According to vdW-DF-cx, TaNbSe (P4/nmm, #129) has a calculated band gap of 0.00 eV.
At the HSE06 hybrid DFT level, CaLaMgTaO₆ (Pc, #7) (temperature: 300) shows a phonon thermal conductivity along c at room temperature from Boltzmann transport calculations with the HSE06 hybrid functional of 3.26 W m⁻¹ K⁻¹.